Calculated properties

Calculations on PdRh3 [No. 123] with r²SCAN yield an average QTAIM charge of Rh of 0.03 e and an average QTAIM charge of Pd of -0.08 e.
Calculations on WCr [Imma] with r²SCAN yield an average QTAIM charge of W of -0.30 e and an average QTAIM charge of Cr of 0.30 e.
Calculations on SnGeMoO6 [P42nm] with r²SCAN yield an average QTAIM charge of Sn of 2.60 e, an average QTAIM charge of Ge of 2.55 e, an average QTAIM charge of Mo of 2.36 e and an average QTAIM charge of O of -1.25 e.
Calculations on Al3InAu2 [No. 115] with r²SCAN yield an average QTAIM charge of Au of -2.88 e, an average QTAIM charge of In of 0.50 e and an average QTAIM charge of Al of 1.75 e.